Computed values

InSnSb in Imm2, #44 / r²SCAN, from the optical spectrum / intraband plasma energy ħω_p 7.01 eV
SmTaN2 in P63/mmc / r²SCAN, from the optical spectrum / intraband plasma energy ħω_p 2.05 eV
Y4BiTe3 in I4/mmm, #139 / r²SCAN+D4, from the optical spectrum / intraband plasma energy ħω_p 4.74 eV
Cs2Li2As in P-3m1, #164 / r²SCAN, from the optical spectrum / intraband plasma energy ħω_p 1.87 eV
Hf6Sn2O in P4/mnc, #128 / r²SCAN, from the optical spectrum / intraband plasma energy ħω_p 2.42 eV
Cu2TeSe2 in C2/m, #12 / r²SCAN+rVV10, from the optical spectrum / intraband plasma energy ħω_p 4.36 eV
ditantalum boride in I4/mcm, #140 / r²SCAN, from the optical spectrum / intraband plasma energy ħω_p 4.66 eV
CrB-type YGe in Cmcm, #63 / r²SCAN, from the optical spectrum / intraband plasma energy ħω_p 3.85 eV
Y2Mo3Si4 in P2_1/c, #14 / r²SCAN, from the optical spectrum / intraband plasma energy ħω_p 1.60 eV
rock-salt yttrium monotelluride in Fm-3m, #225, wavelength: 800, thickness: 10 / PBEsol, from the optical spectrum / intraband plasma energy ħω_p 5.85 eV
KBaCu2Te4 in I4mm, wavelength: 633, thickness: 10 / PBEsol, from the optical spectrum / intraband plasma energy ħω_p 4.79 eV
Tm6Ni2Si in Immm / r²SCAN, from the optical spectrum / intraband plasma energy ħω_p 1.85 eV
HfTaN2 in P4/mmm, #123 / r²SCAN, from the optical spectrum / intraband plasma energy ħω_p 9.95 eV
BaSn2Bi in P4/mmm / r²SCAN+rVV10, from the optical spectrum / intraband plasma energy ħω_p 6.50 eV
Sc2Si in Pnma, #62 / r²SCAN, from the optical spectrum / intraband plasma energy ħω_p 1.78 eV
Ta3GaC2 in P6_3/mmc, #194 / r²SCAN, from the optical spectrum / intraband plasma energy ħω_p 1.94 eV
Sc5Sb4S in I4/m, #87 / r²SCAN, from the optical spectrum / intraband plasma energy ħω_p 3.11 eV
Sc2In2Se in R-3m, #166, wavelength: 633, thickness: 10 / PBEsol, from the optical spectrum / intraband plasma energy ħω_p 4.28 eV
Th2OsBr2 in R-3m, #166 / r²SCAN, from the optical spectrum / intraband plasma energy ħω_p 1.93 eV
BaCuSn2 in Cmcm, #63 / r²SCAN+rVV10, from the optical spectrum / intraband plasma energy ħω_p 4.18 eV
Ba2YCu2CoO7 in Pmmm / r²SCAN, from the optical spectrum / intraband plasma energy ħω_p 3.45 eV
RePd3 in C2/m, #12 / r²SCAN+rVV10, from the optical spectrum / intraband plasma energy ħω_p 3.87 eV
Ca4LaTe5 in I4/mmm, #139 / r²SCAN, from the optical spectrum / intraband plasma energy ħω_p 2.13 eV
Bi2CoO6 in P321 / r²SCAN, from the optical spectrum / intraband plasma energy ħω_p 1.35 eV